amorphous HfO2 with 6.7 OH groups/nm², surface O atom (bonded to H and Hf, and to Hf of the adsorbate; accepting an H bond from O, donating an H bond to O; 2.3 Å below the adsorbate-free surface's top heavy atom) beside the adsorbed product of the step O-H* + O-Hf(C5H5)(NMe2)2* → (O)2Hf(C5H5)(NMe2)* + HNMe2 (earlier: HfCp(NMe2)3 binds at O-H and loses NMe2 as HNMe2), coverage 0.84 per nm²; r2SCAN ΔSCF on r2SCAN+rVV10 geometries (remark: its lab check passed, but had no case like this; one small patch, and a learned potential made the glass; the product may have lower forms); EB(O 1s) (adsorbate-free surface E_vac = 0, calibrated to one experimental line) 536.01 eV; ΔBE(O 1s) vs. the substrate peak 1.66 eV; initial-state component of the O 1s binding energy shift with respect to the substrate line 0.87 eV; ΔBE_final(O 1s) vs. substrate peak 0.79 eV